First-principles data

DFT (PBE) predicts that Zr2TiMoSi8 (P2) has a theoretical band gap of 0.00 eV. DFT (PBE) predicts that the (11-20) surface of δ-WN (P-6m2) (4.3 Å film) has a surface energy of 1.91 J/m2. DFT (PBE) gives the (111) surface of La3Ga (Pm-3m) (5.7 Å film) a work function of 3.01 eV. DFT (PBE) gives hexagonal GdCl<sub>3</sub> a lattice constant a of 7.562 Å, a lattice constant c of 4.056 Å, a density of 4.358 g/cm³, a mean distance to the nearest neighbour of 2.814 Å and a shortest distance between two atoms of 2.814 Å. Experiment gives it a = 7.363, c = 4.105 Å (hexagonal) and a density of 4.52 g/cm³. DFT (PBE) gives GaBAl4N6 (Cm) a mean electron mass of 0.32 m_e. RPBE+D3 gives a (010) slab of Na<sub>3</sub>AlGeSe (Ima2, orthorhombic) (t<sub>film</sub> = 13.8 Å) an electron affinity of 1.98 eV. DFT (PBEsol) predicts that a (010) slab of ordered Cd<sub>0.6</sub>Zn<sub>0.4</sub>S (Cm, monoclinic) (t<sub>film</sub> = 4.0 Å) (remark: doubtful: it includes the strain energy of another functional's geometry) has a surface energy of 0.45 J/m2. PET-OMat-S (machine-learned potential) predicts that the (001) surface of Ta2WSi6 (C222) (6.5 Å film) has a surface energy of 1.97 J/m2. vdW-DF-C09 gives Bi on the Fe site (BiFe) in FeAl<sub>2</sub>O<sub>4</sub> spinel (site fraction 1/4) a net spin moment of the cell of 3.466 μB and a largest spin moment on one atom of 3.286 μB. DFT (PBEsol) gives InGaAlAs<sub>3</sub> (P3m1, trigonal) a shear modulus (Hill average) of 34.98 GPa, a Young's modulus (Hill average) of 89.13 GPa, an elastic constant C11 of 117.5 GPa, an elastic constant C12 of 41.59 GPa and an elastic constant C13 of 35.87 GPa. GFN1-xTB (tight binding) gives S on the Cl site (SCl) (6-fold site) in MgAg<sub>6</sub>Cl<sub>8</sub> (I4/mmm, tetragonal) (site fraction 1/16) a theoretical widest gap near the Fermi level of 1.594 eV and a theoretical gap between filled and empty levels of 0.000 eV. DFT (PBEsol) gives As on the S site (AsS) in SrCu<sub>2</sub>S<sub>2</sub> (I4/mmm, tetragonal) (site fraction 1/10) a lattice constant a of 3.773 Å, a lattice constant c of 12.21 Å, a mean distance from the doped site to its 4 nearest neighbours of 2.406 Å and a change in volume per atom of 1.438 %. DFT (PBEsol) predicts that the (010) surface of TiNiS2 (Imm2) (5.6 Å film) has a mean distance to the nearest neighbour of 2.293 Å, a distance between the film's outermost nuclei of 5.328 Å and a shortest distance between two atoms of 2.258 Å. DFT-LDA gives a neutral Zr vacancy in ZrMo2 (I41/amd) (under -0.8% of biaxial strain in the (001) plane, 24-atom cell, Mo-rich) (remark: doubtful: it includes the strain energy of another functional's geometry) a defect formation energy of 5.24 eV. DFT (PBE) predicts that the (110) surface of Nb2SiC (P4/mmm) (4.8 Å film) has a mean distance to the nearest neighbour of 2.244 Å, a distance between the film's outermost nuclei of 3.613 Å and a shortest distance between two atoms of 2.002 Å. rVV10 predicts that Sb on the W site (SbW) in ordered W<sub>0.25</sub>Mo<sub>0.75</sub>Se<sub>0.5</sub>Te<sub>1.5</sub> (P3m1, trigonal) (site fraction 1/4) has a lattice constant a of 3.575 Å, a lattice constant c of 27.84 Å, a mean distance from the doped site to its 6 nearest neighbours of 2.903 Å and a change in volume per atom of 1.917 %.